monoclinic nickel tungstate (NiWO$_4$) in P2/c, +1% biaxial strain in the (010) plane by DFT (PBEsol) (remark: doubtful: the gap is so narrow that the bands may be inverted) => m$_h$* (harmonic average over directions) 1.519 mₑ
monoclinic AlGa$_2$P$_3$ in Cm by GLLB-SC => m$_h$* (harmonic average over directions) 0.356 mₑ
C4H8N2O2Se in P-1 by r²SCAN+D4 (remark: doubtful) => m$_h$* (harmonic average over directions) 3.796 mₑ
monoclinic KH$_2$PO$_3$Se in Cm, +3.6% shear strain between [100] and [010] by mBJ (remark: doubtful) => m$_h$* (harmonic average over directions) 3.594 mₑ
rhombohedral indium fluoride (InF$_3$) in R$\bar{3}$c, -2% biaxial strain in the (0001) plane by DFT (PBEsol) (remark: doubtful) => m$_h$* (harmonic average over directions) 2.996 mₑ
MgLa2ZrO6 in R-3, +1.5% biaxial strain in the (0001) plane, other dimensions held by r2SCAN meta-GGA => m$_h$* (harmonic average over directions) 1.156 mₑ, median optical transition energy 8.645 eV, elastic strain energy 6.820 meV atom⁻¹, mean in-plane stress (negative in compression) 5.711 GPa
monoclinic WZnCd$_2$O$_6$ in P2$_1$/c, +3% shear strain between [001] and [010] by DFT (PBEsol) => m$_h$* (harmonic average over directions) 0.691 mₑ, elastic strain energy 1.843 meV atom⁻¹, stress in shear 1.710 GPa
trigonal Ag$_2$PbC$_2$O$_6$ in P$\bar{3}$, on the lattice of CaAg2C2O6 by DFT-LDA => m$_h$* (harmonic average over directions) 3.208 mₑ
rhombohedral Ge$_3$Bi$_2$Te$_6$ in R$\bar{3}$m, +1.8% shear strain between [1-100] and [0001] by rev-vdW-DF2 => m$_h$* (harmonic average over directions) 0.090 mₑ, elastic strain energy 0.905 meV atom⁻¹, stress in shear 0.497 GPa
orthorhombic selenium dioxide (SeO$_2$) in Pmc2$_1$ by GAM => m$_h$* (harmonic average over directions) 1.901 mₑ, median optical transition energy 6.934 eV
Pb4Cd2Se3Te3 in Cm, at 1.5 GPa by DFT (PBEsol) (remark: doubtful: the gap is so narrow that the bands may be inverted) => m$_h$* (harmonic average over directions) 0.190 mₑ
Pb6SSeTe4 in #8 by DFT (PBEsol) => m$_h$* (harmonic average over directions) 0.117 mₑ
trigonal ZrMgN$_2$ in P3m1 by r2SCAN meta-GGA (remark: doubtful) => m$_h$* (harmonic average over directions) 0.578 mₑ
trigonal CsGeBiI$_6$ in P$\bar{3}$1c by DFT (PBEsol) => m$_h$* (harmonic average over directions) 5.107 mₑ, arithmetic mean of the Voigt and Reuss shear moduli 3.15 GPa, Young's modulus E in the Hill approximation 8.50 GPa, largest normal-mode wavenumber at the simulation cell's Brillouin-zone center 161.9 1/cm, ΔE vs. P312 order 0.026 meV atom⁻¹, ν$_H$ 0.349
cubic NbHfSrNaO$_6$ in F$\bar{4}$3m, +2% biaxial strain in the (001) plane by DFT (PBEsol) (remark: doubtful) => m$_h$* (harmonic average over directions) 1.484 mₑ
GaAl7Sb2As6 in Pm by DFT (PBEsol) => m$_h$* (harmonic average over directions) 0.203 mₑ